crystal; space group; case; theory; result; lab value
Ca2SnO4; Imma, #74; vanadium on the Sn site, on 1 of 4 sublattice sites; hybrid DFT (HSE06); "cell parameter a 6.418 Å; b-axis length 6.611 Å; lattice constant c 9.423 Å; average distance from the dopant site to its 6 nearest neighbors 1.996 Å; ΔV/V (per-atom volumes) -2.210 %"; -
Cd5Se3Te2; Cm; P substituting for Te (site 1 of 2), 1 in 6; DFT (r2SCAN); "cell parameter a 7.617 Å; b-axis length 4.416 Å; lattice constant c 18.36 Å; average distance from the dopant site to its 4 nearest neighbors 2.502 Å; ΔV/V (per-atom volumes) -2.334 %"; -
Ti2NiB2; P4/mbm, #127; Fe on the Ni site, on 1 of 8 sublattice sites; DFT (r2SCAN); "cell parameter a 5.535 Å; lattice constant c 3.373 Å; average distance from the dopant site to its 4 nearest neighbors 2.235 Å; ΔV/V (per-atom volumes) -0.090 %"; -
ordered Hg0.75Zn0.25Se0.25Te0.75; R3m, #160; Bi on the Te site (next to 4 Hg), on 1 of 12 sublattice sites; DFT (r2SCAN); "cell parameter a 4.484 Å; lattice constant c 44.59 Å; average distance from the dopant site to its 4 nearest neighbors 2.809 Å; ΔV/V (per-atom volumes) 0.169 %"; -
AgCu4; C2/m; Mn substituting for Cu, 1 in 24; DFT (r2SCAN); "cell parameter a 8.261 Å; b-axis length 3.717 Å; lattice constant c 5.867 Å; average distance from the dopant site to its 12 nearest neighbors 2.649 Å; ΔV/V (per-atom volumes) 1.014 %"; -
RuCo6; R-3, #148; -; DFT (r2SCAN); "cell parameter a 6.691 Å; lattice constant c 6.197 Å; theoretical density 9.426 g/cc; average nearest-neighbor distance 2.484 Å; shortest interatomic contact 2.474 Å"; -
CdPb2Sn3Te5Se; P1, #1; -; DFT-PBEsol; "cell parameter a 4.401 Å; b-axis length 8.758 Å; lattice constant c 9.870 Å; theoretical density 7.341 g/cc; average nearest-neighbor distance 3.025 Å; average nearest-neighbor distance around Se (CN = 6) 3.015 Å"; -
chalcopyrite AgGaSe2; I-42d; Hf substituting for Ag, 1 in 8; DFT (r2SCAN); "cell parameter a 6.044 Å; lattice constant c 11.21 Å; average distance from the dopant site to its 4 nearest neighbors 2.532 Å; ΔV/V (per-atom volumes) 2.862 %"; -
AgAlO2; P63/mmc, #194; Se on the Ag site, on 1 of 8 sublattice sites; DFT (r2SCAN); "cell parameter a 2.875 Å; lattice constant c 12.30 Å; average distance from the dopant site to its 2 nearest neighbors 2.098 Å; ΔV/V (per-atom volumes) 0.044 %"; -
Au3Ag4Sn2; C2/m; -; DFT (r2SCAN); "cell parameter a 9.604 Å; b-axis length 4.181 Å; lattice constant c 8.970 Å; theoretical density 12.43 g/cc; average nearest-neighbor distance 2.931 Å; cell angle beta (conventional cell) 110.9 deg"; -
B2 CaHg; -; -; DFT (r2SCAN); cell parameter a 3.760 Å; a = 3.758 Å (CsCl type)
IrRhNi2; I-4m2, #119; Au on the Ir site, on 1 of 9 sublattice sites; DFT (r2SCAN); "cell parameter a 3.630 Å; lattice constant c 7.489 Å; average distance from the dopant site to its 12 nearest neighbors 2.641 Å; ΔV/V (per-atom volumes) 0.766 %"; -